orthorhombic GeO2 (Pna21, #33), (100) surface, 5.2-Å-thick slab | TASK | E_vac − E_CBM: 3.18 eV